DFT results

We ran r2SCAN on r2SCAN+rVV10 geometries on a Cl atom (bonded to Ga of the surface; accepting an H bond from O) of reacted TaCl5 (split into Cl4Ta (on In and O) and Cl (on Ga)) on OH-terminated amorphous InGaZnO4 (6.9 OH nm⁻²) (at a coverage of 0.86/nm²) (remark: one small patch, and a learned potential made the glass; the surface is metastable, as it has a lower form; other products may be lower) and found that its ground-state Bader charge of Cl is -0.68 e, its net Bader charge of the core-ionized chlorine atom, core-hole charge included is 0.04 e and its adsorbate's uptake of Bader electrons in response to core ionisation (overstates the charge transfer) is 0.20.